Computed values

When scheelite-type HfSiO4 (I41/a) is calculated with DFT-r2SCAN, the theoretical density is 7.71 g/cm3, the energy above the convex hull of competing phases is 71 meV per atom and the atomization energy per atom is 7.11 eV atom⁻¹. As measured, it has a density of 7.76 g/cm³ (scheelite type). When Mg4Zr7N11 (C2/m) is calculated with r2SCAN+rVV10, the theoretical density is 5.84 g/cm3, the energy above the convex hull of competing phases is 16 meV per atom, the atomization energy per atom is 6.40 eV atom⁻¹ and the total DOS at the Fermi energy is 0.17 per eV per atom. We ran DFT-r2SCAN on Li₆Cd₅SnSb₄ (I4̄) and found that its theoretical density is 5.33 g/cm3, its energy above the convex hull of competing phases is 10 meV per atom and its atomization energy per atom is 2.21 eV atom⁻¹. We ran DFT-r2SCAN on Cs₂Pd₃PtSe₆ (R3̄m) and found that its theoretical density is 6.06 g/cm3, its energy above the convex hull of competing phases is -3 meV per atom and its atomization energy per atom is 3.64 eV atom⁻¹. When LiAl₃GeSb₂ (P3m1) is calculated with DFT-r2SCAN, the theoretical density is 3.93 g/cm3 and the atomization energy per atom is 3.33 eV atom⁻¹. We ran DFT-PBEsol on Zr₅Al₂SiN (C2/m) and found that its theoretical density is 5.82 g/cm3, its energy above the convex hull of competing phases is 47 meV per atom and its total DOS at the Fermi energy is 0.59 per eV per atom. We ran r2SCAN+U on Dy₂AlVO₆ (P2₁/c) and found that its theoretical density is 7.75 g/cm3 and its energy above the convex hull of competing phases is 8 meV per atom. When Ni4MoO5 (I4/m) is calculated with r2SCAN+U, the theoretical density is 6.93 g/cm3, the energy above the convex hull of competing phases is 244 meV per atom and the total DOS at the Fermi energy is 0.32 per eV per atom. We ran DFT-r2SCAN on Sc3Hf2WOs6 (P-3m1) and found that its theoretical density is 15.38 g/cm3, its energy above the convex hull of competing phases is -2 meV per atom, its atomization energy per atom is 7.33 eV atom⁻¹ and its total DOS at the Fermi energy is 0.20 per eV per atom. We ran DFT-r2SCAN on YCrWO₆ (P312) and found that its theoretical density is 6.39 g/cm3, its energy above the convex hull of competing phases is 37 meV per atom and its atomization energy per atom is 6.47 eV atom⁻¹. When TaCrGe (P6̄2m) is calculated with DFT-PBEsol, the theoretical density is 11.88 g/cm3, the energy above the convex hull of competing phases is 25 meV per atom and the total DOS at the Fermi energy is 0.49 per eV per atom. When MnCd₂ (Immm) is calculated with DFT-r2SCAN, the theoretical density is 8.06 g/cm3, the energy above the convex hull of competing phases is 88 meV per atom, the atomization energy per atom is 1.70 eV atom⁻¹ and the total DOS at the Fermi energy is 0.39 per eV per atom.